Compound, System, Functional, Remark, Calculated band-gap energy [eV]
perovskite (SrTiO3)_8 cell with La occupying 1 and Li occupying 1 of the Sr positions, "lowest arrangement found, stress-free, space group Amm2", HSE06 on r²SCAN+rVV10 geometries, not checked against measurements, 3.73